| compound | space group | functional | result | measured |
|---|---|---|---|---|
| C9H11FN2O3 | No. 2 | r2SCAN + SOC | r2SCAN gap with the coupling 3.24 eV | - |
| lithium iodide (LiI) | No. 194 | r2SCAN shifted to the HSE06 gap + SOC | refractive index at 589 nm (across c) 2.09; refractive index at 589 nm (along c) 2.10 | LiI (Fm-3m): refractive index = 1.96 (at 470 nm, Eu-activated); LiI (NaCl type, Fm-3m): refractive index = 1.955 (at 589 nm, 291 K) |
| K2Mo2O3(O2)4·4H2O | P-1 | DFT (r2SCAN) | theoretical band gap 2.83 eV | - |
| Ti2Co5AlB2 | No. 127 | DFT (r2SCAN) | volume 10.4 Å³ per atom | - |
| Ca2Ir3O9 | No. 204 | DFT (r2SCAN) | largest spin moment within a sphere 0.59 μB | - |
| Ti6Ni7Ga16 | No. 225 | DFT (r2SCAN) | interband ε2 (0.5 eV) 55; interband ε2 (0.75 eV) 40; interband ε2 (1 eV) 37; interband ε2 (1.25 eV) 35; interband ε2 (1.5 eV) 22; interband ε2 (2 eV) 27 | - |
| CaCrSiO5 | C2/c | hybrid DFT (HSE06) | theoretical band gap 1.55 eV | - |
| Ac3Cu2GaO9 | No. 164 | DFT (r2SCAN) | electron mass (in the ab plane) 0.52 m_e; electron mass (along c) 0.60 m_e | - |
| Pd5Si3 | C2/c | DFT (r2SCAN) | shear modulus 46.4 GPa; Young's modulus 128 GPa; Poisson ratio 0.38; density 8.86 g/cm³; hydrostatic bulk modulus 172 GPa; universal anisotropy index 0.37 | - |
| AgAu5Zn6 | No. 71 | DFT (r2SCAN) | volume 15.6 Å³ per atom | - |
| Cu2Fe5(PO4)6 | No. 2 | hybrid DFT (HSE06) | theoretical least direct gap 1.61 eV | - |
| ScMg2Cu9 | No. 166 | DFT (r2SCAN) | field gradient Vzz (Sc) 3.14 ×10²¹ V/m²; field gradient's asymmetry (Sc) 0.00; quadrupole coupling size (Sc) 16.7 MHz; highest NQR line (Sc) 3.58 MHz; field gradient Vzz (Mg) 0.05 ×10²¹ V/m²; field gradient's asymmetry (Mg) 0.00 | - |
| Ta2NiP | No. 38 | DFT (r2SCAN) | nearest neighbours (Ni–P) 2.17 Å; nearest neighbours (Ta–Ni) 2.59 Å; nearest neighbours (Ta–P) 2.59 Å | - |
| Ti4IrAg | No. 123 | DFT (r2SCAN) | electrons per atom (filled shells, Ti 3d) 2.9; band centre from the Fermi level (filled shells, Ti 3d) -1.54 eV; electrons per atom (filled shells, Ir 5d) 8.0; band centre from the Fermi level (filled shells, Ir 5d) -3.78 eV; electrons per atom (filled shells, Ag 4d) 9.7; band centre from the Fermi level (filled shells, Ag 4d) -5.34 eV | - |
| Na2Ni2NpSe4 | No. 2 | r2SCAN shifted to the HSE06 gap | theoretical onset above band gap 0.24 eV; onset of direct absorption at 10 per μm 1.77 eV; direct absorption at 589 nm 33 per μm; efficiency of an ideal solar cell 0.5 μm thick by direct absorption 25.3 % | - |
| Ta3Fe2Ru | P4/mmm | DFT (r2SCAN) | sizes of spin moments (with spin-orbit coupling, Ta) 0.17 μB; sizes of spin moments (with spin-orbit coupling, Fe) 1.79 μB; net spin moment (with spin-orbit coupling) 2.58 μB per formula unit | - |
| NaGa4I5 | I4/m | r2SCAN+rVV10 | volume 34.2 Å³ per atom | - |
| RbInI3 | No. 2 | r2SCAN+rVV10 | formation energy -1.06 eV per atom | - |
| ScHf2Zr4 | R-3m | DFT (r2SCAN) | interband ε2 (0.5 eV) 62; interband ε2 (0.75 eV) 53; interband ε2 (1 eV) 46; interband ε2 (1.25 eV) 35; interband ε2 (1.5 eV) 30; interband ε2 (2 eV) 26 | - |
| C12H8N2O7S | Cc | r2SCAN+rVV10 | energy above hull 466 meV/atom; cohesive energy 5.00 eV/atom; density 1.72 g/cm³ | - |
| Mg2Au5Zn | No. 55 | DFT (r2SCAN) | mean interband ε2 from 800 to 2500 nm 37 | - |
| SrNiF4 | Cmc21 | r2SCAN+U shifted to the HSE06 gap | refractive index at long wavelengths 1.51; electronic permittivity 2.28; refractive index at 589 nm 1.52; birefringence at long wavelengths 0.026; birefringence at 589 nm 0.028; Abbe number 79 | - |
| YPtCuGa2 | No. 129 | DFT (r2SCAN) | plasma frequency 5.38 eV; rms Fermi velocity 6.04 ×10⁵ m/s; resistivity times mean free path 11.0 ×10⁻¹⁶ Ω m²; lowest plasma frequency 4.07 eV; highest plasma frequency 5.94 eV; resistivity times mean free path along best axis 9.18 ×10⁻¹⁶ Ω m² | - |
| Y2Ga2Al | P4/mbm | DFT (r2SCAN) | nearest neighbours (Ga–Ga) 2.55 Å; nearest neighbours (Ga–Al) 2.75 Å; nearest neighbours (Y–Ga) 2.96 Å | - |